Computed values

Within rev-vdW-DF2, solid Sn(C12H28NP2SeTe)2 (C12H28NP2SeTe has SMILES CC(C)P(=[Se])(N=P([Te-])(C(C)C)C(C)C)C(C)C) (molecular crystal, space group P21/c, Z = 4 in the primitive cell) is found to have a mean Sn-Se bond length of 3.007 Å, a mean Sn-Te bond length of 2.935 Å, a min. intermol. C-H dist. of 2.71 Å, a nearest H–H distance between neighbouring molecules of 2.18 Å, a nearest C–C distance between neighbouring molecules of 3.38 Å and a min. intermol. Sn-C dist. of 3.98 Å.